## Bi5Se5S2 [C2/m]
r²SCAN+rVV10 results
B0: 40 GPa

## Ba2NiTe4O10Cl2 [P-1]
r²SCAN+U results
B0: 40 GPa

## Sc3Mg3In2 [Pm]
r²SCAN results
B0: 59 GPa

## Ni3IrTe8 [C2/m]
r²SCAN+rVV10 results
B0: 53 GPa

## palladium monosulfide [P4_2/mmc]
r²SCAN results
B0: 111 GPa

## Ba3Ni4In4 [I-43m]
r²SCAN results
B0: 56 GPa

## Cs3ScV2O8 [P-3m1]
r²SCAN results
B0: 58 GPa

## CaY2Rh2 [P4/mbm]
r²SCAN results
B0: 79 GPa

## Ni2RhS4 [P-1]
r²SCAN results
B0: 103 GPa

## perovskite KCuF3 [I4/mcm]
r²SCAN results
B0: 63 GPa

## lanthanum oxyselenide [P6_3/mmc]
r²SCAN results
B0: 98 GPa

## V4NiPt5 [P4/mmm]
r²SCAN results
B0: 225 GPa